{"compound": "NaCl-type LaAs", "system": "+4.5% biaxial strain in the (001) plane", "method": "PBE", "remark": "without LO-TO splitting", "highest-frequency Γ mode without LO–TO splitting [cm^-1]": 144}
{"compound": "trigonal AgCuAl", "space_group": "P3m1, trigonal", "system": "+6.75% shear strain between [1-100] and [11-20]", "method": "PBEsol", "remark": "doubtful: the k-mesh, or the interpolation on it, may be too coarse", "average DOS within approximately ±0.2 eV of the Fermi level [states/eV per atom]": 0.290}